Calculated properties

Compound  Symmetry  System  Method  Remark  Substitution energy [eV]
AlB$_3$P$_3$As  Pm  Si incorporated on the As sublattice (SiAs), 1 of 8 replaced  PET-OMAD-S (machine-learned potential)  -  0.64
GeSbF5  P1  Bi substituting for Sb (site 1 of 2), 1 in 4  rVV10  -  -0.49
Ca$_2$Pt$_7$GaP$_3$  F222  S incorporated on the P sublattice (SP) (4-fold site), 1 of 12 replaced  r²SCAN  -  0.19
TaIrSi  Pnma  Sb incorporated on the Si sublattice (SbSi), 1 of 8 replaced  vdW-DF3-opt1  doubtful: it includes the strain energy of another functional's geometry  2.78
Ti2Cr2GaS8  Imm2  Se substituting for S (next to 2 Cr, 1 Ga and 1 Ti), 1 in 16  PET-OMat-S (machine-learned potential)  -  0.31
LaYAg$_2$  Fm-3m  Li incorporated on the Ag sublattice (LiAg), 1 of 16 replaced  r²SCAN  -  0.65
SrCu$_7$O$_{12}$  Im-3  F incorporated on the O sublattice (FO), 1 of 24 replaced  GGA-PBEsol  -  -1.73
MgCdZn$_4$O$_6$  P3  Al incorporated on the Zn sublattice (AlZn) (site 1 of 2), 1 of 12 replaced  r²SCAN+SOC  doubtful: it includes the strain energy of another functional's geometry  -2.99
In$_5$Ga$_2$P$_4$As$_3$  Cm  Si incorporated on the P sublattice (SiP) (site 3 of 4), 1 of 12 replaced  SevenNet-l3i5 (machine-learned potential)  -  1.16
CsBeBr$_3$  R3m  Se incorporated on the Br sublattice (SeBr), 1 of 27 replaced  r²SCAN  -  2.52
Ruddlesden–Popper Sr$_3$Ti$_2$O$_7$  I4/mmm  Sn incorporated on the Ti sublattice (SnTi), 1 of 8 replaced  GGA-PBEsol  -  4.97
cubic BN  -  Ga incorporated on the B sublattice (GaB), 1 of 27 replaced  SCAN+rVV10  -  5.02